Calculated properties

wurtzite AlN (space group No. 186), osmium at the aluminum position, net charge -1, S = 1 spin state, roughly trigonal (C_3v) by PBEsol on HSE06 geometries => total net spin on aluminum atoms 0.25 electrons, total net spin on nitrogen atoms 0.56 electrons, total net spin on osmium atoms 1.19 electrons
gaseous ZrCl2(NMe2), name: dichloro(dimethylamido)zirconium by binary-encounter-Bethe (BEB) theory on G0W0 levels//ωB97X-D3(BJ) (remark: not checked against measurements) => total EI cross section (50 eV) 19.5 Å², total EI cross section (70 eV) 20.3 Å², total EI cross section (100 eV) 19.5 Å², total EI cross section (200 eV) 15.2 Å², total EI cross section (500 eV) 8.77 Å², total EI cross section (1000 eV) 5.28 Å²